With DFT (PBEsol), we obtain for the band of the Si-N stretch of NH2 bonded to Si (4 modes per cell) on silicon (100)-(2×1) surface with one NH2 group and one hydrogen atom per dimer and the groups lined up on one side of the row (1.2 nm² cell) (remark: not checked against measurements; rough, from few k-points) an IR intensity per cell summed over both in-plane directions of 120 km/mol.
Calculations on the band of the bend of OH bonded to Si (mixed with the bend of OH bonded to Hf and Si; one mode per cell) at the reacting site after the step Hf-O-H* + Ti(OMe)4 → Hf-O-Ti(OMe)3* + MeOH (earlier: HfCl4 binds at O-H and loses Cl as HCl, then H2O replaces the grafted group's Cl with OH, releasing HCl (three times)) on α-cristobalite SiO2(101) slab bearing 4.9 single silanols (≡Si-OH) per square nanometer of surface (1.6 nm² cell) with r2SCAN+rVV10 (remark: not checked against measurements; the product may have lower forms) yield an integrated IR absorption intensity per cell, polarised along the surface normal of 130 km/mol.
Calculations on the band of the umbrella of CH3 bonded to Al and Ru (one mode per cell) at the reacting site after the step AlMe3 → AlMe2* + Me* on Ru(0001) surface with a (2×2) overlayer of O in hcp hollows at 0.25 ML coverage (1.0 nm² cell) with r2SCAN+rVV10 (remark: not checked against measurements; the product may have lower forms) yield an integrated IR absorption intensity per cell, polarised along the surface normal of 1.0 km/mol.
Calculations on the band of the Hf-Cl stretch of Cl bonded to Hf (mixed with the Hf-N stretch of NH2 bonded to Hf and Si; one mode per cell) at the reacting site after the step N-H* + HfCl4 → N-HfCl3* + HCl on a-Si3N4 surface (4.3 NH2 nm⁻², 4.3 NH nm⁻²) (1.2 nm² cell) with r2SCAN+rVV10 (remark: not checked against measurements; one small patch, and a learned potential made the glass; the product may have lower forms; less sure, as it couples to atoms that were held) yield an integrated IR absorption intensity per cell, polarised along the surface normal of 23 km/mol.
Calculations on the band of the bend of OH bonded to Ga and In (mixed with the C-C stretch of CH3 bonded to C; the higher in wavenumber of 2 such; 2 modes per cell) at the reacting site after the step O-H* + Si(OEt)4 → O-Si(OEt)3* + EtOH on amorphous InGaZnO4 with 6.9 OH/nm² (1.2 nm² cell) with r2SCAN+rVV10 (remark: not checked against measurements; one small patch, and a learned potential made the glass; the product may have lower forms) yield an integrated IR absorption intensity per cell, polarised along the surface normal of 4.4 km/mol.
With rev-vdW-DF2, we obtain for the band of the bend of OH bonded to two Hf (the 3rd highest in wavenumber of 3 such; 4 modes per cell) on hydroxylated m-HfO2(001) surface at a bridging OH coverage of 7.6 nm⁻² (1.1 nm² cell) (remark: not checked against measurements; less sure, as it couples to atoms that were held) an integrated IR absorption intensity per cell, polarised along the surface normal of 42 km/mol.
Calculations on the band of the symmetric Mo-C stretch of CH2 bonded to two Mo and O (mixed with the skeletal bend at O bonded to C and two Mo; skeletal bend at Mo bonded to C and 10 Mo; one mode per cell) at the reacting site after the step OMe* → H2C=O* + H* (earlier: OMe is adsorbed alone) on bare Mo(110) surface (1.1 nm² cell) with DFT (PBEsol) (remark: not checked against measurements; the product may have lower forms) yield an integrated IR absorption intensity per cell, polarised along the surface normal of 0.1 km/mol.